DFT results

| formula | symmetry | case | theory | result |
|---|---|---|---|---|
| Ti4Ni4GeSi3 | Pm | - | LDA (VWN) | mean density of states in a window of roughly ±0.4 eV centred on E_F 0.541 states/eV per atom |
| Mo5S4Se6 | P-3m1 | on the lattice of Sn5S4Se6 | rev-vdW-DF2 | mean density of states in a window of roughly ±0.4 eV centred on E_F 1.270 states/eV per atom; spin polarization near the Fermi level 1.99 %; largest on-site spin moment 0.379 Bohr magnetons |